Calculated properties

According to HSE06 ΔSCF on r2SCAN+rVV10 geometries, a C atom (in C6H19HfInN3O2; bonded to 3 H and N; 4.9 Å above the adsorbate-free surface's top heavy atom; one of 5 alike) of the adsorbed product of the step In-O-H* + Hf(NMe2)4 → In-O-Hf(NMe2)3* + HNMe2 (earlier: InMe3 binds at O-H and loses Me as CH4, then H2O replaces the grafted group's Me with OH, releasing CH4 (twice)) on hydroxylated α-cristobalite SiO<sub>2</sub>(101) (single silanols, 4.9 OH/nm²) (θ = 0.61 nm⁻²) (remark: not checked against measurements; the product may have lower forms) has a core-level C 1s binding-energy shift (relative to C bonded to 3 H and N in gaseous Hf(NMe2)4, a mean over 8 such atoms) of 0.92 eV.